pristine α-Al<sub>2</sub>O<sub>3</sub>(0001), gain peak (mostly the C-H stretch of CH3 bonded to N; the lower in wavenumber of 2 such) in the infrared difference spectrum (after less before, reacting groups only, field normal to the surface, 20 cm-1 line width) of the step SiMe2(NMe2)2 → SiMe2(NMe2)* + NMe2*, slab model with a cell area of 1.4 nm² | r²SCAN+rVV10 (remark: not checked against measurements; other bonds also changed, which the equation doesn't show; the product may have lower forms) | IR intensity gained per cell (single-line equivalent at equal height): 86 km/mol